At the r²SCAN level, cubic CrRh7 (Fm-3m) shows an imaginary part of the interband dielectric function at 0.5 eV of 141, an imaginary part of the interband dielectric function at 0.75 eV of 74, an imaginary part of the interband dielectric function at 1 eV of 58, an imaginary part of the interband dielectric function at 1.25 eV of 51, an imaginary part of the interband dielectric function at 1.5 eV of 46 and an imaginary part of the interband dielectric function at 2 eV of 27.

At the r²SCAN level, Y3Mg3Pd2Cu (P-62m) shows an imaginary part of the interband dielectric function at 0.5 eV of 89, an imaginary part of the interband dielectric function at 0.75 eV of 69, an imaginary part of the interband dielectric function at 1 eV of 37, an imaginary part of the interband dielectric function at 1.25 eV of 20, an imaginary part of the interband dielectric function at 1.5 eV of 17 and an imaginary part of the interband dielectric function at 2 eV of 15.

At the r²SCAN level, tetragonal Ta2Fe5SiB2 (P4/mbm) shows an imaginary part of the interband dielectric function at 3 eV of 23 and an imaginary part of the interband dielectric function at 5 eV of 13.

According to r²SCAN, tetragonal LaMgMnSi2 (I-4m2) has an imaginary part of the interband dielectric function at 3 eV of 14 and an imaginary part of the interband dielectric function at 5 eV of 9.0.

At the r²SCAN level, PtCu3 (I4/mmm) shows an imaginary part of the interband dielectric function at 0.5 eV of 36, an imaginary part of the interband dielectric function at 0.75 eV of 27, an imaginary part of the interband dielectric function at 1 eV of 22, an imaginary part of the interband dielectric function at 1.25 eV of 27, an imaginary part of the interband dielectric function at 1.5 eV of 26 and an imaginary part of the interband dielectric function at 2 eV of 18.

At the r²SCAN level, L12 CoNi3 shows an imaginary part of the interband dielectric function at 0.5 eV of 57, an imaginary part of the interband dielectric function at 0.75 eV of 47, an imaginary part of the interband dielectric function at 1 eV of 36, an imaginary part of the interband dielectric function at 1.25 eV of 30, an imaginary part of the interband dielectric function at 1.5 eV of 31 and an imaginary part of the interband dielectric function at 2 eV of 21.

At the r²SCAN level, Y2MgIn (Fm-3m) shows an imaginary part of the interband dielectric function at 0.5 eV of 0.21, an imaginary part of the interband dielectric function at 0.75 eV of 28, an imaginary part of the interband dielectric function at 1 eV of 24, an imaginary part of the interband dielectric function at 1.25 eV of 36, an imaginary part of the interband dielectric function at 1.5 eV of 28 and an imaginary part of the interband dielectric function at 2 eV of 24.

At the r²SCAN level, monoclinic ScZr5Ir6 (C2/m) shows an imaginary part of the interband dielectric function at 0.5 eV of 58, an imaginary part of the interband dielectric function at 0.75 eV of 42, an imaginary part of the interband dielectric function at 1 eV of 31, an imaginary part of the interband dielectric function at 1.25 eV of 31, an imaginary part of the interband dielectric function at 1.5 eV of 28 and an imaginary part of the interband dielectric function at 2 eV of 22.

At the r2SCAN+rVV10 level, hexagonal La3ZrSb5 (P63/mcm) shows an imaginary part of the interband dielectric function at 3 eV of 15 and an imaginary part of the interband dielectric function at 5 eV of 10.

At the r²SCAN level, ScPd14Te (P4/mmm) shows an imaginary part of the interband dielectric function at 0.5 eV of 126, an imaginary part of the interband dielectric function at 0.75 eV of 78, an imaginary part of the interband dielectric function at 1 eV of 49, an imaginary part of the interband dielectric function at 1.25 eV of 32, an imaginary part of the interband dielectric function at 1.5 eV of 27 and an imaginary part of the interband dielectric function at 2 eV of 19.

According to r²SCAN, tetragonal Sr2Ga5Al3 (P-4m2) has an imaginary part of the interband dielectric function at 0.5 eV of 29, an imaginary part of the interband dielectric function at 0.75 eV of 28, an imaginary part of the interband dielectric function at 1 eV of 19, an imaginary part of the interband dielectric function at 1.25 eV of 19, an imaginary part of the interband dielectric function at 1.5 eV of 22 and an imaginary part of the interband dielectric function at 2 eV of 29.

At the r²SCAN level, orthorhombic LaNiZn2Al (Imm2) shows an imaginary part of the interband dielectric function at 3 eV of 9.4 and an imaginary part of the interband dielectric function at 5 eV of 6.3.

According to r²SCAN, cubic LaBe13 (Fm-3c) has an imaginary part of the interband dielectric function at 3 eV of 14 and an imaginary part of the interband dielectric function at 5 eV of 8.7.

According to r²SCAN, cubic YPt4Sn12 (Im-3) has an imaginary part of the interband dielectric function at 3 eV of 14 and an imaginary part of the interband dielectric function at 5 eV of 6.1.

According to r²SCAN, orthorhombic Ca2NiSi3 (Fmmm) has an imaginary part of the interband dielectric function at 0.5 eV of 45, an imaginary part of the interband dielectric function at 0.75 eV of 27, an imaginary part of the interband dielectric function at 1 eV of 12, an imaginary part of the interband dielectric function at 1.25 eV of 8.9, an imaginary part of the interband dielectric function at 1.5 eV of 11 and an imaginary part of the interband dielectric function at 2 eV of 12.

According to r²SCAN, MnFe2CuN (P4/mmm) has an imaginary part of the interband dielectric function at 3 eV of 13 and an imaginary part of the interband dielectric function at 5 eV of 8.1.